Simulation summary

| Compound | Space group | System | Functional | Average volume per atom [A^3/atom] |
|---|---|---|---|---|
| MgZnO2 | R3m | at 4 GPa | r2SCAN-L | 11.5 |
| Ba2AuAs | R-3m | - | SCAN+rVV10 | 36.8 |